DFT results

| crystal | space group | system | method | remark | result |
|---|---|---|---|---|---|
| orthorhombic Pca2_1 ZrO2 with La and Al on 3.12% and 3.12% of the cation sites and compensating V_O on 1.56% of the O sites | - | stress-free, one quasi-random Zr30LaAlO63 cell | r2SCAN+rVV10 | - | effective number of nearest neighbors of La 6.3; average bond length of La 2.414 Å; effective number of nearest neighbors of Zr 6.7; average bond length of Zr 2.143 Å; effective number of nearest neighbors of Al 4.7; average bond length of Al 1.902 Å |
| α-cristobalite SiO2(101) surface with a single-silanol density of 4.9 nm⁻² | - | reaction Hf-O-H* + ZnEt2 → Hf-O-ZnEt* + C2H6 (next cycle's ligand exchange; following O-H* + HfCl4 → O-HfCl3* + HCl and then O-HfCl3* + H2O → O-HfCl2(OH)* + HCl and then O-HfCl2(OH)* + H2O → O-HfCl(OH)2* + HCl and then O-HfCl(OH)2* + H2O → O-Hf(OH)3* + HCl; the grafted Hf is bonded to one O and one OH of the surface), 1.63 nm² cell | r2SCAN+rVV10 | not checked against measurements | precursor-state adsorption energy before reaction (negative = bound) -0.78 eV; overall reaction energy, from separated reactants to separated products -1.34 eV; reaction energy from separated reactants to separated products, best site found -1.42 eV; product-complex energy relative to the separated reactants (products adsorbed, not yet desorbed) -1.64 eV; desorption energy E_des (gaseous product) 0.30 eV |
| the reaction Al(CH3)3* → Al(CH3)2* + CH3* on Al-terminated θ-CuAl2(001) precovered with 1.6 dmap per nm² | - | 1.83 nm² cell, dmap: 1-dimethylamino-2-propoxide | RPBE//rev-vdW-DF2 | the layer rearranges into a higher form than its reference, and a lower one may exist; the clean surface's cell may differ in width; the top lies below the separated reactants or products | transition-state energy relative to that on the clean surface, both referenced to the gas phase 0.15 eV |
| CH2CH* → CH2C* + H* on Rh(211) | - | - | rev-vdW-DF2 | - | C-H bond length in the transition state (breaking bond) 1.49 Å; abs(ν_imag) at the TS, rigid slab 671 cm-1; net Bader charge of the adsorbate at the transition state -0.38 e; ZPE(TS) − ZPE(reactant state) -0.20 eV |
| amorphous indium gallium zinc oxide with an atomic ratio of In:Ga:Zn = 2:1:2 | - | O atom (neighbours In at 2.11 Å (which has 5 O), In at 2.18 Å (6 O), In at 2.18 Å (6 O), In at 2.46 Å (6 O)), defect-free, quenched sample 2, 1 eV broadening, energy scale calibrated to ZnO's measured peak | r2SCAN with half a core hole | such values missed their lab check; a learned potential made the glass | O K-edge XANES onset energy at σ = 0.25 Mb 531.37 eV; intensity-weighted mean energy of the O K-edge absorption (528–548 eV) 538.11 eV; location of the 1st of 3 maxima in the O K-edge absorption cross-section 533.5 eV; O K-edge NEXAFS peak energy (2nd peak out of 3) 537.3 eV; O K-edge absorption peak energy (3rd of 3 peaks) 539.2 eV |
| bare TiN(100) | - | surface Ti atom (bonded to 5 N, and to C of the adsorbate; level with the adsorbate-free surface's top heavy atom) beside reacted hexafluorobutadiene (split into C4F5 (on Ti) and F (on Ti)), coverage 0.86 per nm² | RPBE ΔSCF on r2SCAN+rVV10 geometries | its lab check passed, but had no case like this; its calibration, in a metal, may not carry over; other products may be lower | EB(Ti 2p3/2) (EF = 0, calibrated to one experimental line) 454.90 eV |
| wurtzite AlN | P63mc | interstitial N, charge -3 | r2SCAN | such values missed their lab check, which had only other elements | Al 2p EB(defective) − EB(pristine) in the initial-state picture for an atom 1.8 Å from the defect centre -1.80 eV; average initial-state Al 2p core-level shift (CLS, binding-energy scale) from pristine bulk for 2 atoms in the shell 2.0 Å from the defect center, lower in value of the shell's 2 environments -1.81 eV; aluminum 2p initial-state chemical shift in binding energy, referenced to the perfect lattice and averaged over the 2 atoms in the higher-valued of 2 distinct sets lying 2.0 Å from the centre of the defect -1.43 eV; Al 2p EB(defective) − EB(pristine) in the initial-state picture for an atom 2.7 Å from the defect centre -1.41 eV |
| bare Mo(110) surface | - | ordered monolayer of the phosphonic acid C18H39O3P (R-PO(OH)2 → RPO3H* + ½ H2, R = octadecyl) | r2SCAN+rVV10 on rev-vdW-DF2 geometries | not checked against measurements; a small difference, which magnifies errors | incremental reaction energy per added molecule (3.58 → 4.09 nm⁻², negative if exothermic) -5.4 eV; incremental reaction energy per added molecule (4.09 → 4.77 nm⁻², negative if exothermic) -5.4 eV |
| gas-phase DEA channel SnH2(py) + e⁻ → H⁻ + SnH(py) | - | py: pyridine | B2GP-PLYP-D3(BJ)//ωB97X-D3(BJ) | not checked against measurements | thermodynamic threshold energy at 0 K 2.12 eV |
| amorphous Al2O3 with 7.2 OH/nm² | - | reaction [C4H9O3P]H* + HfCl4 → [C4H9O3P]HfCl3* + HCl at a full inhibitor layer of butylphosphonic acid (bound by BuPO3H2 + OH* → PC4H10O3* + H2O; 5.4 per nm²), 1.11 nm² cell | rev-vdW-DF2//r2SCAN+rVV10 | not checked against measurements; a product has no bond to the surface, and might desorb; one patch of a glass that a learned potential made; other bonds change too; the reference layer relaxed to a lower form; the slab has a lower form | energy of the separated products relative to the separated reactants 0.43 eV |
| gaseous CoCl2(tmeda) | - | name: dichloro(tetramethylethylenediamine)cobalt | binary-encounter-Bethe (BEB) theory on Hartree-Fock orbitals with an ωB97M-V threshold | not checked against measurements; Hartree-Fock's electronic state may differ from DFT's | Maxwellian electron-impact ionization rate coefficient at Te = 2 eV 5.9e-16 m³/s; Maxwellian electron-impact ionization rate coefficient at Te = 3 eV 4.9e-15 m³/s; Maxwellian electron-impact ionization rate coefficient at Te = 5 eV 3.3e-14 m³/s; Maxwellian electron-impact ionization rate coefficient at Te = 10 eV 1.8e-13 m³/s |
| 4H-SiC | - | defect pair of a Be-for-Si substitution and H in an interstitial position, on the quasi-cubic site of Si, net spin 1 μB at charge 0 and 0 μB at charge -1, in a metastable form at charge -1 | DD-r2SCAN | from an extrapolated curve; such barriers missed their lab check, and real ones can be far lower | classical hole trapping barrier from configuration-coordinate potential energy curves, defect charge -1 before capture 0.03 eV; hole capture barrier from Marcus theory (initial charge state -1) 0.00 eV |